Computed values

| Compound | Space group | Case | Theory | Remark | Result |
|---|---|---|---|---|---|
| a shorted capacitor of monoclinic (P21/c) Hf0.5Zr0.5O2 (001) between Rh(110) electrodes | - | 8 cation planes thick, ordered alloy, clamped to the polar phase's lattice, twofold axis a along the polar phase's long axis, fcc Rh strained to fit the film, abrupt single-domain model | PBEsol on r2SCAN+rVV10 geometries | the same calculation in HSE06 missed its lab check | interfacial EC − EF (top and bottom average) 1.23 eV; ΦBp (mean of top and bottom interfaces) 2.55 eV |
| non-crystalline Si2N2O with functional groups at areal densities of 1.7 nm⁻² (NH2), 3.4 nm⁻² (OH) and 3.4 nm⁻² (NH) | - | etch step (*NH)(*O)SiF2 + HF(g) → (*NH)SiF3 + *OH (HF breaking the Si-O back bond; once the site has reacted with 1 HF), at the Si that starts bonded to F at 1.58, F at 1.60, O at 1.62 and N at 1.68 Å, whose 1.62 Å bond breaks, 1.18 nm² cell | r2SCAN+rVV10 | one patch of a glass that a learned potential made; one site of one small amorphous model; the surface is metastable, as it has a lower form | ZPE correction to the activation energy from the adsorbed state -0.05 eV; ΔZPE (separated reactants → TS) 0.01 eV; zero-point vibrational energy (ZPVE) correction to the pre-reaction adsorption energy 0.06 eV |
| C | Fd-3m | Bi migration by the vacancy mechanism, path: the lowest for long-range travel, on C's site, paired with a vacancy of C, charge -1 | GGA-PBEsol | depends on the cell's size | migration barrier Em 10.04 eV |
| 4H-SiC | P63mc | vanadium on the Si site neighboring a C self-interstitial, 4H polytype, charge +1, spin 1, on the quasi-cubic site of Si, about C3v symmetry | r2SCAN on HSE06 geometries | the ground state is unsure | spin population summed over all C atoms 0.95 electrons; spin population summed over all Si atoms 0.20 electrons; spin population summed over all V atoms 0.85 electrons |
| amorphous SiO2 surface with 4.1 OH groups per nm² | - | band of the bend of OH bonded to Si (mixed with the motion of the slab's own bonds; the higher in wavenumber of 2 such; one mode per cell) at the reacting site before the step O-H* + SiH2I2 → O-SiH2I* + HI, 1.5 nm² cell | r2SCAN+rVV10 | one small patch, and a learned potential made the glass; less sure, as it couples to atoms that were held | band composition (share of the assigned motion) 66 % |
| bare (10-10) face of AlN | - | Cl atom (in Cl4Ta; bonded to Ta, and to Al of the surface; one of 3 alike) of reacted TaCl5 (split into Cl4Ta (on Al and N) and Cl (on Al)), coverage 1.08 per nm² | PBEsol ΔSCF on r2SCAN+rVV10 geometries | its lab check passed, but had no case like this; other products may be lower | binding energy Eb of the chlorine 2p3/2 level with respect to the vacuum level of the surface without adsorbates (calibrated to one measured line) 204.60 eV |
| N at the O site near the SiO2-on-Al0.25Ga0.75N polar-face interfaces | - | 5.5 Å into the amorphous SiO2 from interface 2, the N face, (000-1), of Al0.25Ga0.75N against SiO2, at a site bonded to 2 Si, Fermi level at the VBM of Al0.25Ga0.75N, against N2 molecules and O2 molecules | HSE | one site in one model; not checked against measurements | formation energy for a defect charge of +1 2.95 eV; formation energy for a defect charge of 0 5.44 eV |
| cubic BAs | F-43m | Ni on the B site, in its lowest form at each charge | HSE | not checked against measurements | thermodynamic transition level ε(-1/-2) relative to the valence band maximum at a hydrostatic volumetric strain of -1.5% 1.626 eV; thermodynamic transition level ε(-1/-2) relative to the valence band maximum at a hydrostatic volumetric strain of +1.5% 1.638 eV; (-1/-2) charge transition level above the VBM at -1% strain under uniaxial stress along [110], most favorable defect orientation 1.562 eV; (-1/-2) charge transition level above the VBM at +1% strain under uniaxial stress along [110], most favorable defect orientation 1.630 eV |
| isolated silver adatom on the (110) surface of tantalum subjected to 3% tensile biaxial strain | - | - | GGA-PBEsol | not checked against measurements | adatom migration barrier for hopping in the most favorable direction 0.310 eV |
| wurtzite ZnO with 25% Be on the cation sublattice | - | (0001) film at 0% biaxial strain, one quasi-random Zn36Be12O48 cell, uniform polarization reversal through the layered hexagonal structure | r2SCAN+rVV10 | - | mean anion displacement relative to the cations 1.193 Å; effective anion charge averaged over the switching path -1.99 e |
| alpha-Al2O3 | - | Au on the Al site, charge +1, spin 1/2, about C1 symmetry, nucleus: Al with 6 O at 1.82 to 2.02 Å, 2.86 Å from the atom with the most spin | PBEsol on HSE06 geometries | the isotropic part lacks core polarization | ²⁷Al isotropic hyperfine coupling constant -6.16 MHz; ²⁷Al dipolar hyperfine coupling b (A∥ = a_iso + 2b) 0.45 MHz |
| the aqueous cleavage of the Si-O bond of Si(OSiH3)3-OH (a cluster model of SiO2) by F⁻ with NH4⁺ | - | 3 further explicit waters, etchant at 1 mol/L, its parts already together, associative path | PBE0-D3(BJ)/SMD//B3LYP-D4 | this method missed its lab check; the change with temperature is unreliable | log10 of the reaction rate per bond in 1/s from the Eyring equation at 80 °C with the preassociated etchant complex at 1 M 1.7 |
| Ge at the Σ3 (112)[1-10] symmetric tilt grain boundary in fcc Rh | - | one solute atom per 0.71 nm² | GGA-PBEsol | only its sign in r2SCAN was checked against measurements | Rice-Wang strengthening energy per solute atom (positive = strengthening, negative = embrittling), solute left at its as-cleaved site -0.65 eV |
| one H2O molecule on free-standing monolayer h-BN with a triangular 16-atom hole (ten B and six N) whose 12 rim atoms are replaced by O | - | the relaxed defect's two sides differ, and one is called the upper, in its well within the opening | r2SCAN+rVV10 | - | aperture expansion (mean in-plane nearest-neighbor displacement away from the guest) 0.00 Å; maximum displacement magnitude u_max among sheet atoms 0.07 Å; magnetic moment from the integrated net spin density 0.00 Bohr magnetons |
| Ir(acac)(CO)2 adsorbed on Ir(111) precovered with 23.0 B per nm² | - | 1.61 nm² cell, acac: acetylacetonate | rev-vdW-DF2 | the layer has a lower arrangement that the search missed; the search may have missed a lower arrangement of the layer | nearest surface B distance from adsorbate Ir 2.22 Å; nearest surface B distance from adsorbate C 1.62 Å; nearest surface B distance from adsorbate O 1.40 Å; r_max(C–C), adsorbate-internal bonds 1.56 Å; intramolecular Ir–O bond length of the adsorbed species 2.24 Å; largest C-O bond length inside the adsorbate 1.41 Å |
| an O vacancy near the interface of monoclinic HfO2(001) on amorphous SiO2 | - | 2.2 Å into the amorphous SiO2 from interface 1, total charge 0, reaction: among the atoms of Si-Si + NH3, a step that breaks Si-Si and N-H and forms Hf-O, Hf-N, Hf-O, Si-O and Si-H | r2SCAN+rVV10 | one path at one site in one model; a more direct path may be much lower; not checked against measurements | activation energy of the forward reaction 0.77 eV; reverse reaction barrier 3.08 eV |
| SiH3N(CH3)2* → SiH2N(CH3)2* + H*, Co/Si-terminated CoSi(100), 2.6 acac nm⁻² precoverage | - | 1.56 nm² cell, acac: acetylacetonate | RPBE//rev-vdW-DF2 | any barrier to entering the layer is left out | transition-state energy referenced to the vapor-phase reactant 1.10 eV |
| solid Al(C8H11N2)2(Me) (C8H11N2 has SMILES CC(C)N=Cc1ccc[n-]1) | - | molecular crystal, space group P21/c, 8 formula units per primitive cell | r2SCAN-D4//rev-vdW-DF2 | the same calculation in rev-vdW-DF2 missed its lab check on differences between like compounds | static-lattice sublimation energy 127.2 kJ/mol; approximate solid-to-gas enthalpy change at 298 K (static energy change − 2RT) 122.2 kJ/mol; D4 vdW part of the vibrationless sublimation energy 79.2 kJ/mol |
| the aqueous cleavage of the Si-H bond of SiH3-H by F⁻ with NH4⁺ | - | 3 further explicit waters, etchant at 1 mol/L, its parts already together, associative path | r2SCAN-D4/SMD//B3LYP-D4 | this method missed its lab check | Δ‡G at 25 °C (greatest increase from the reactants or any preceding local minimum) 75.0 kJ/mol; log10 of the reaction rate per bond in 1/s from the Eyring equation at 25 °C with the preassociated etchant complex at 1 M -0.3 |
| single Cu adatom at a close-packed step on the Nb(110) surface | - | - | GGA-PBEsol | - | energy change for attachment to the step from the lower terrace, relative to the terrace site -0.514 eV |
| amorphous indium zinc oxide with an atomic In:Zn ratio of 1:2 | - | O atom (bonded to 2 In and 2 Zn; to 2 In and 3 Zn without the defect; 3.31 Å from the defect) at an O vacancy with one H 2.4 Å away (charge -1; as H on metal; the missing O was bonded to 2 In and 2 Zn; the metals nearest to the vacant site are In at 1.8 Å, Zn at 2.2 Å, In at 2.4 Å, Zn at 2.4 Å and Zn at 3.5 Å) | LAK on r2SCAN geometries | such values missed their lab check; a learned potential made the glass; it may ionize in a larger cell; metals trap two of the electrons, and in HSE06 such forms are almost never as stable as charge +1 | ¹⁷O C_Q 2.84 MHz |
| the reaction CH3OH* → CH3O* + H* on Ru(0001) precovered with 1.3 dmpd per nm² | - | 1.59 nm² cell, dmpd: 2,4-dimethylpentadienyl | rev-vdW-DF2 | this method missed its lab check on clean surfaces' barriers; the clean surface's cell may differ in width | transition-state destabilization relative to the clean surface, both energies referenced to the gas (positive = less stable) -0.08 eV |
| amorphous Ga-Zn oxide (Ga:Zn = 2:1) | - | O atom (bonded to 2 Ga and 2 Zn; 2.38 Å from the defect) at an O vacancy holding two H (charge +2; as one H on metal and a hydroxyl; the missing O was bonded to 2 Ga and 2 Zn; nearest metals Ga at 1.7 Å, Ga at 2.3 Å, Zn at 2.4 Å, Zn at 2.5 Å and Ga at 3.5 Å) | r²SCAN | such values missed their lab check; a learned potential made the glass | ¹⁷O C_Q -3.72 MHz; EFG asymmetry parameter η 0.74 |
| surface-chlorinated monoclinic HfO2(-111) (Cl coverage: 9.2 atoms/nm²) | - | reaction Hf* + 4 Cl* + 3 CF3COOH(g) → Hf vacancy + HfCl(CF3COO)3(g) + 3 HCl(g) at a top Hf atom (originally bonded to 4 O and 3 Cl), 1.31 nm² cell | HSE06-D3(BJ)//r2SCAN+rVV10 | r2SCAN+rVV10 missed its lab check on which materials etch; includes the strain of a crowded layer; may include a rearrangement of the surface | overall reaction energy, normalised to the number of atoms removed 2.09 eV |
| zinc-blende Ge0.5Si0.5 | F-43m | Au in an interstitial position, ordered model, charge +1 | HSE06 (partly with r2SCAN force constants) + T-matrix | not checked against measurements; the real, disordered material conducts heat much less well; rough, as an atom is too loosely held to be harmonic | lowest phonon scattering resonance frequency (sharp or broad) from phase-shift analysis 0.82 THz |
| reaction of H3PO4 with Hf(OH)2F–OHf(OH)3 (model compound for HfO2) that cleaves the Hf–O linkage in aqueous solution | - | 3 further explicit waters, etchant at 1 mol/L, a path on which the metal first binds the new group | ωB97M-V/SMD//B3LYP-D4 | this method missed its lab check; the metal has fewer neighbors than in many solids, so may react far more easily than its film; the metal may hold too few waters; ωB97M-V's barriers on metals are below measured ones; forms with a further bridge, which can be much lower, were left out | in vacuo electronic energy contribution to the free energy of activation at 25 °C 139.0 kJ/mol; implicit-solvent correction to the activation free energy at 25 °C -91.7 kJ/mol; ZPE correction to the activation free energy at 25 °C -4.5 kJ/mol; thermal enthalpy component of the free energy barrier at 25 °C -7.2 kJ/mol; entropic contribution (−TΔS‡) to the Gibbs free energy of activation at 25 °C 15.7 kJ/mol |
| reaction 6 W(s) + (CH3)2NNH2(g) → 2 W2N(s) + 2 WC(s) + 4 H2(g) | - | - | r2SCAN+rVV10//rev-vdW-DF2 | not checked against measurements | reaction energy (electronic) -1.81 eV; ΔrG at 200 °C, pi = 1 bar for every gas -4.17 eV; ΔrG at 300 °C, pi = 1 bar for every gas -4.48 eV; ΔrG at 400 °C, pi = 1 bar for every gas -4.78 eV |
| cubic Si | Fd-3m | zirconium replacing silicon at the Frank partial dislocation bordering an inserted extra plane, Burgers vector 1/3⟨111⟩, line along ⟨110⟩, fault plane (111), core structure: 5/7 ring, with every atom fourfold, one defect per 15.4 Å of line | dielectric-dependent r2SCAN hybrid on r2SCAN geometries | the same calculation in r2SCAN missed its lab check | Eb to the dislocation (q = 0, Eb > 0 attractive) 2.27 eV |
| free-standing (011) slab of polar orthorhombic (Pca21) Hf0.5Zr0.5O2 with 8 cation layers | - | polar axis c, Hf and Zr in alternate planes, with 4 H2O taken up on each face and 1 × (H⁺ taken off on the positive face and H⁺ added on the negative face) per 37 Å² cell | r2SCAN+rVV10 | not checked against measurements; the bare film is only metastable | change in total energy per cell when the adsorbate-free film takes up H2O (negative if stabilizing) -11.645 eV |
| cubic RuAl | Pm-3m | kink in the [1-11]-oriented step on the (110) surface, unreconstructed, from the vicinal (6 5 -2) surface with kinks 8.6 Å apart and terraces 8.0 Å wide, the sort of kink that has 0.5 fewer Al atoms than the crystal and its terraces would have, for the Al atom with 9 neighbours within 3.09 Å | GGA-PBEsol | - | z − z_bulk (z along the outward normal of the vicinal surface) 0.05 Å; average bond length change relative to bulk -0.3 % |
| HfSe2 monolayer supported on a polar α-In2Se3-like In2Te3 monolayer | - | 2×2 on √3×√3 cells, rotated by 30°, the polar layer strained to fit, as the polar layer's dipole switches from away from HfSe2 to toward it | HSE06 on r2SCAN+rVV10 geometries | not checked against measurements | shift of the HfSe2 valence band maximum relative to that of the polar layer -1.015 eV; CBO change (HfSe2 minus polar layer) -0.954 eV; change in the mean on-site electrostatic potential of HfSe2 referenced to that of the polar layer 0.998 V |
| first transition state in the aqueous cleavage of the Si-O bond of Si(OH)3-OAl(OH)3⁻ (a cluster model of a silicate of Al) by H3PO4 | - | 3 further explicit waters, etchant at 1 mol/L, associative path; at this point: Si-O forms | ωB97M-V/SMD//B3LYP-D4 | - | Si-O WBO (bond being formed) 0.26 |